Computed values

Task: estimate the r2SCANh result for Cd6 Cu1 Mg24 S32 Tl1 (P4̄3m, No. 215).
Answer: volume 23.1 A^3/atom